Simulation summary

a (01-18)-oriented Ca4Sn3Te7 surface (#166) was studied in r2SCAN+rVV10, where its surface energy equals 0.5 J/m2.